Computed values

## Pd 3-mer on clean Si(100) reconstructed p(2×2) with buckled dimers, energetically best arrangement flat on the substrate
r²SCAN+rVV10 results
remark: the flat form isn't level
shortest Pd-Pd internuclear distance in the cluster: 2.71 Å
shortest distance to a surface Si atom: 2.34 Å
cluster charge by Bader (QTAIM) partitioning: -1.33 e
μ_spin(cluster), Hirshfeld: 0.0 μ_B
E_adh (vs. isolated cluster at its as-adsorbed geometry, positive if bound): 10.08 eV